- underdense amorphous InGaZnO4 of density 5.53 g/cm³, Ga atom (bonded to 4 O; 2.89 Å from the defect) at an O vacancy holding one H (charge +1; as H on metal; the missing O was bonded to 2 In and 1 Ga; nearest metals In at 2.0 Å, In at 2.2 Å, Ga at 2.9 Å, Ga at 3.1 Å and Zn at 3.2 Å): r²SCAN (remark: not checked against measurements; a learned potential made the glass; without the cell's charged background, about 0.2 eV higher per unit of positive charge; with the core hole its sign may differ) initial-state Ga 1s core-level shift (CLS) from the mean Ga binding energy in the defect-free film 0.05 eV, change in the atom's initial-state Ga 1s binding energy on introducing the defect 0.08 eV